formula; space group; theory; result
RbYbGaTe3; Cmcm; r2SCAN+rVV10; "magnitude of the spin contribution to the ytterbium magnetic moment in the presence of SOC 0.15 μB; net μ_spin (SOC) 0.16 μB per formula unit"
LiPaUSe4; Imma; r2SCAN+rVV10; largest magnetic moment from the spin density integrated over an atomic sphere 2.57 μB